Sb_Ga at the (11-20) prismatic stacking fault in gallium nitride (P6_3mc, no. 186) (displacement vector 1/2[1-101], charge state 0) was studied in DFT (r2SCAN), where its net atomic charge of Sb from Bader analysis, site nearest the fault plane equals 1.56 e, its nearest-neighbor distance of Sb on the site nearest the fault plane equals 2.104 Å, its net atomic charge of Sb from Bader analysis, far from the fault equals 1.54 e, its nearest-neighbor distance of Sb far from the fault equals 2.093 Å and its relaxation volume far from the fault equals 11.5 Å³.